First-principles data

LuGaSe2 (space group R-3m) by WC → mean atomic volume 24.8 Å³/atom
rhombohedral Ga₃VO₇ (space group R3m, #160), +2% (112̄0) biaxial strain, out-of-plane dimension fixed by PET-OMat-S (machine-learned potential) → energy difference ΔE with respect to the unstrained lattice 9.001 meV/atom, mean biaxial stress (tension positive) 5.563 GPa
Ba2CaTe3 (space group P-3m1) by GLLB-SC → directionally averaged hole effective mass (harmonic mean) 0.473 m₀
CdI2-type SiS₂, +2.25% strain along the [112̄0] axis, no transverse cell relaxation by HSE06+D3(BJ) → frequency of the lowest Γ-point optical mode (negative values denote imaginary frequencies) 245.8 cm⁻¹
Cs₂KCuF₆ double perovskite, (111)-plane biaxial strain: -2.4% by MACE-MPA-0 (machine-learned potential) → energy difference ΔE with respect to the unstrained lattice 3.924 meV/atom, mean biaxial stress (tension positive) -1.439 GPa
tetragonal Cu₃Zn (space group P4/mmm, #123) by LDA → mean atomic volume 11.4 Å³/atom
monoclinic AlInGaBAs₄ (space group Pm, #6), pressure: 3 GPa by HSE → longest center-to-vertex distance in the Ga coordination polyhedron 2.498 angstrom, dilatation ΔV/V -3.520 %
orthorhombic MgZn₄S₃Te₂ (space group Imm2, #44) by GGA-PBEsol (remark: without LO-TO splitting) → ω_max(Γ) 350 cm⁻¹
cubic ScNiCoIn (space group F4̄3m, #216), at the lattice parameters of ScIrCoIn by r²SCAN → DOS near E_F (about ±0.2 eV) 0.365 states/eV per atom, avg. Fermi velocity v_F 5.222 10⁵ m/s, DOS spin polarization near E_F 35.02 %, maximum spin magnetic moment on a single atom 1.456 μB
Sb3InSe2S2Te2 (space group Cm) by rVV10 (remark: without LO-TO splitting) → ω_max(Γ) 234 cm⁻¹
β-Sn, (100)-plane biaxial strain: +1.2% by MS1 → DOS near E_F (about ±0.2 eV) 0.453 states/eV per atom, avg. Fermi velocity v_F 13.16 10⁵ m/s, energy difference ΔE with respect to the unstrained lattice -1.633 meV/atom, mean biaxial stress (tension positive) -0.172 GPa
rhombohedral Cs₃Ag₃As₂ (space group R3̄m, #166), at the lattice parameters of Cs₃Ag₃P₂ by HSE → computed band gap 1.97 eV
tetragonal Sr₄GeTe₅ (space group I4/mmm, #139) by SCAN+rVV10 (remark: doubtful: it includes the strain energy of another functional's geometry) → formation enthalpy -1.50 eV per atom
trigonal Ga₃Al₃Sb₅As (space group P3m1, #156) by PET-MAD-S 1.6 (machine-learned potential) → formation enthalpy -0.27 eV per atom
orthorhombic HfZrCo₂Zn (space group Imm2, #44) by HSE12s → frequency of the lowest Γ-point optical mode (negative values denote imaginary frequencies) 76.82 cm⁻¹
orthorhombic TaNbNi (space group Cmmm, #65) by GGA-PBEsol → incompressibility 208 GPa